Simulation summary

Task: estimate the r2SCAN result for tetragonal VWMoMn (P4₂/mmc) (-0.5% uniaxial deformation along [001]).
Answer: mean transverse strain 0.118 %